DFT results

Task: estimate the r2SCAN meta-GGA result for trisodium oxybromide (#221).
Answer: formation energy per atom -1.6 eV/atom

Q: What does r2SCAN meta-GGA give for Y2NiPtGa4 (Amm2)?
A: The Y 4d PDOS at E_F (states/eV/Y atom) is 0.58, the Ni 3d PDOS at E_F (states/eV/Ni atom) is 0.34, the Pt 5d PDOS at E_F (states/eV/Pt atom) is 0.17, the Ga 4s PDOS at E_F (states/eV/Ga atom) is 0.023 and the Ga 4p PDOS at E_F (states/eV/Ga atom) is 0.24.